{"formula": "α-cristobalite SiO2(101) with 4.9 single silanols per nm²", "case": "In atom (bonded to 2 C and Cl, and to O of the surface) of intact adsorbed InMe2Cl, coverage 0.61 per nm²", "xc": "PBEsol ΔSCF on r²SCAN+rVV10 geometries", "remark": "not checked against measurements", "core-level In 3d5/2 binding-energy shift (relative to In bonded to 2 C and Cl in gaseous InMe2Cl) [eV]": -0.87}
{"formula": "hydroxylated monoclinic HfO2(001), with 7.6 bridging OH per nm²", "case": "C atom (bonded to H and 2 C; one of 3 alike) of intact adsorbed HfCp(NMe2)3, coverage 0.95 per nm²", "xc": "PBEsol ΔSCF on r²SCAN+rVV10 geometries", "remark": "not checked against measurements; partly dissociated, with a bond stretched by over 18%; at best metastable, as a reacted form is lower", "BE(C 1s) − BE(C 1s of C bonded to H, 2 C and Hf in gaseous HfCp(NMe2)3) [eV]": -1.49}
{"formula": "hydroxyl-terminated α-Al₂O₃(0001) at a bridging OH coverage of 15.3 nm⁻²", "case": "surface O atom (bonded to H and 2 Al, and to Al of the adsorbate; 0.1 Å above the adsorbate-free surface's top heavy atom) beside the adsorbed product of the step O-AlMe(OiPr)* + H2O → O-Al(OH)(OiPr)* + CH4 (earlier: AlMe2(OiPr) monomer binds at O-H and loses Me as CH4), at a coverage of 0.73/nm²", "xc": "r²SCAN+rVV10", "remark": "the product may have lower forms", "bonded O–H distance [Å]": 0.97, "minimum O–Al bond length [Å]": 1.87, "max. O-Al bond distance [Å]": 2.17, "interatomic distance of the O-Al bond (substrate to adsorbate) [Å]": 1.91}
{"formula": "titanium disilicide", "sg": "Fddd, #70", "case": "substrate-free layer, 2.98 nm thick, parallel to the (001) plane, axes chosen so that a < b < c, 14-atomic-layer slab, ordered nitrogen overlayer on the upper surface, coverage 5.1 atoms nm⁻², 300 K, current in the [100] direction", "xc": "DFT (r2SCAN)", "remark": "not checked against measurements; magnetic here, unlike the bulk, perhaps spuriously; functionals differ widely on its moments", "ballistic-limit G/W [G₀/nm]": 20.2, "G_ballistic/A [×10¹⁵ S/m²]": 0.524, "(G_bal/A)/(G_bal/A)_bulk": 0.782, "ratio of electrical conductivity to that of the bulk for a common constant relaxation time": 0.605, "G↑/(G↑ + G↓) in the ballistic limit (↑ = majority spin) [%]": 52, "ballistic conductance normalized to the clean-film value in the same crystallographic direction": 0.961}
{"formula": "otherwise H-covered Si(001)-2×1", "case": "reaction SiCl4(g) → SiCl3* + Cl* (dissociative adsorption) at neighbouring atoms of two dimers in one row (bare Si and bare Si), 2.36 nm² cell", "xc": "transition-state theory on r²SCAN+rVV10", "remark": "this method missed its lab check on barriers", "log10 of the gas-surface reaction rate in s⁻¹ per free site at a reactant gas pressure of 1 Torr and 400 °C": 0.8, "log10 of the gas-surface reaction rate in s⁻¹ per free site at a reactant gas pressure of 1 Torr and 600 °C": 1.2, "log10 of the gas-surface reaction rate in s⁻¹ per free site at a reactant gas pressure of 1 Torr and 800 °C": 1.4, "log10 of the gas-surface reaction rate in s⁻¹ per free site at a reactant gas pressure of 1 Torr and 1000 °C": 1.6, "log10(k/s⁻¹) from the adsorbed state at 400 °C": 9.1, "log10(k/s⁻¹) from the adsorbed state at 600 °C": 9.9}
{"formula": "MeOH adsorbed on bare monoclinic ZrO2(001)", "case": "intact molecule, surface coverage 0.93 nm^-2", "xc": "r²SCAN+rVV10", "remark": "the surface is metastable, as it has a lower form; at best metastable, as a reacted form is lower in r2SCAN+rVV10", "slab deformation energy [eV]": 0.27, "deformation energy of the adsorbate [eV]": 0.10, "interaction energy between the distorted adsorbate and distorted surface [eV]": -2.07, "nonlocal dispersion contribution to the adsorption energy [eV]": -0.23, "zero-point energy change upon adsorption (ΔZPE) [eV]": 0.06, "highest adsorbate harmonic frequency [cm-1]": 3179}
{"formula": "an extra Rh atom in amorphous Na2Si2O5", "case": "charge 0, mean over cells", "xc": "PBEsol on r²SCAN geometries", "remark": "not checked against measurements; a learned potential made the glass", "E_m (10 Å, from lowest-energy site) [eV]": 1.93}